We ran PET-OMat-S+D3(BJ) (machine-learned potential) on ScIn3Se4Te2 [Cm, #8] (remark: without LO-TO splitting) and found that its maximum zone-center phonon frequency (no LO-TO splitting) is 237 cm-1.
When MoMn3Pd12 [P4/mmm, #123] is calculated with SevenNet-0 (machine-learned potential) (remark: without LO-TO splitting), the maximum zone-center phonon frequency (no LO-TO splitting) is 185 cm-1.
When TiV2C2 [R-3m] is calculated with PET-OMAD-S (machine-learned potential) (remark: without LO-TO splitting), the maximum zone-center phonon frequency (no LO-TO splitting) is 670 cm-1.
When Mn2O3 [R-3, #148] (under biaxial strain of -3% in the (0001) plane, other dimensions fixed) is calculated with SevenNet-l3i5 (machine-learned potential) (remark: doubtful; without LO-TO splitting), the maximum zone-center phonon frequency (no LO-TO splitting) is 634 cm-1.
When CdZn4SSe4 [I-4m2, #119] is calculated with PBEsol (remark: without LO-TO splitting), the maximum zone-center phonon frequency (no LO-TO splitting) is 292 cm-1.
When Fe6InSb [P4/mmm, #123] is calculated with PET-OMat-S (machine-learned potential) (remark: without LO-TO splitting), the maximum zone-center phonon frequency (no LO-TO splitting) is 254 cm-1.
When CaTiN2O8 [P-3, #147] is calculated with MACE-MPA-0 (machine-learned potential) (remark: without LO-TO splitting), the maximum zone-center phonon frequency (no LO-TO splitting) is 940 cm-1.
When ZrCu4Mg [F-43m, #216] is calculated with PET-OMat-S (machine-learned potential) (remark: without LO-TO splitting), the maximum zone-center phonon frequency (no LO-TO splitting) is 301 cm-1.
We ran PET-OMat-S (machine-learned potential) on Fe3Pt4Ga [Pmmm, #47] (remark: without LO-TO splitting) and found that its maximum zone-center phonon frequency (no LO-TO splitting) is 251 cm-1.
When Nb3CrAl2Si2 [P3m1, #156] is calculated with PBEsol (remark: without LO-TO splitting), the maximum zone-center phonon frequency (no LO-TO splitting) is 455 cm-1.
We ran SevenNet-0 (machine-learned potential) on LaZnSi2 [P21/m, #11] (remark: without LO-TO splitting) and found that its maximum zone-center phonon frequency (no LO-TO splitting) is 332 cm-1.
We ran MACE-MPA-0 (machine-learned potential) on MoZn4Cd2 [I4/mmm] (remark: without LO-TO splitting) and found that its maximum zone-center phonon frequency (no LO-TO splitting) is 236 cm-1.
We ran PET-OMat-S (machine-learned potential) on CaCu2GeSe4 [I-4, #82] (remark: without LO-TO splitting) and found that its maximum zone-center phonon frequency (no LO-TO splitting) is 242 cm-1.
Experimentally, unstrained LiIO3 (P63) has a highest zone-centre phonon of 848 cm⁻¹ (single crystal, E1 polar mode, Raman). When LiIO3 [P63, #173] (under uniaxial strain of +2% in the [0001] direction) is calculated with PBEsol (remark: without LO-TO splitting), the maximum zone-center phonon frequency (no LO-TO splitting) is 778 cm-1.
When Zr3GeN [Cmcm, #63] is calculated with HSE06 (remark: without LO-TO splitting), the maximum zone-center phonon frequency (no LO-TO splitting) is 555 cm-1.
When SrPtPb6 [P4/mmm] is calculated with MACE-MPA-0 (machine-learned potential) (remark: without LO-TO splitting), the maximum zone-center phonon frequency (no LO-TO splitting) is 85 cm-1.
When CaPAsO6 [P312, #149] is calculated with SevenNet-0 (machine-learned potential) (remark: without LO-TO splitting), the maximum zone-center phonon frequency (no LO-TO splitting) is 792 cm-1.
When Mg2NiO4 [Imma, #74] is calculated with PET-OMAD-S (machine-learned potential) (remark: without LO-TO splitting), the maximum zone-center phonon frequency (no LO-TO splitting) is 687 cm-1.
When C18H4Cl4As4S4 [P-1] (at 2 GPa) is calculated with rVV10 (remark: without LO-TO splitting), the maximum zone-center phonon frequency (no LO-TO splitting) is 3127 cm-1.
When Ga4AlP2As3 [Imm2] is calculated with PET-MAD-S 1.6 (machine-learned potential) (remark: without LO-TO splitting), the maximum zone-center phonon frequency (no LO-TO splitting) is 423 cm-1.
When SrMg2Li6 [Immm] is calculated with MACE-MPA-0 (machine-learned potential) (remark: without LO-TO splitting), the maximum zone-center phonon frequency (no LO-TO splitting) is 358 cm-1.
When Ca4PS2Cl [I4/mmm, #139] is calculated with PBEsol (remark: without LO-TO splitting), the maximum zone-center phonon frequency (no LO-TO splitting) is 308 cm-1.
We ran SevenNet-l3i5 (machine-learned potential) on Mg2ZrCu [Cmcm, #63] (remark: without LO-TO splitting) and found that its maximum zone-center phonon frequency (no LO-TO splitting) is 261 cm-1.
We ran PBEsol on TiSiC2 [P63mc] (remark: without LO-TO splitting) and found that its maximum zone-center phonon frequency (no LO-TO splitting) is 791 cm-1.